Calculated properties

K2CeAg2S4 (C2/m) was studied in PET-OMat-S (machine-learned potential), where its E<sub>form</sub> equals -1.13 eV/atom.

Mg4La2PtAg (Amm2) was studied in SCAN+rVV10 (remark: doubtful: it includes the strain energy of another functional's geometry), where its E<sub>form</sub> equals -0.57 eV/atom.

Within TM, AuAsS<sub>4</sub> (P-1, #2) (remark: doubtful: it includes the strain energy of another functional's geometry) is found to have an E<sub>form</sub> of -0.01 eV/atom.

Within DFT-PBEsol, Nb2PdPtGe2 (Pmc21) is found to have an E<sub>form</sub> of -0.59 eV/atom.

ScPd4Au3 (I4/mmm) was studied in DFT-PBEsol, where its E<sub>form</sub> equals -0.49 eV/atom.

Within DFT-PBEsol, magnesium hafnate (MgHfO<sub>3</sub>) (R-3, #148) is found to have an E<sub>form</sub> of -3.26 eV/atom.

Within hybrid DFT (HSE06), intermetallic V<sub>6</sub>Mo<sub>2</sub>Mn (C2/m, #12) (remark: doubtful: it includes the strain energy of another functional's geometry) is found to have an E<sub>form</sub> of 0.08 eV/atom.

Zr<sub>2</sub>VGe<sub>6</sub> (zirconium vanadium germanide) (C222, #21) was studied in PET-OMat-S (machine-learned potential), where its E<sub>form</sub> equals -0.39 eV/atom.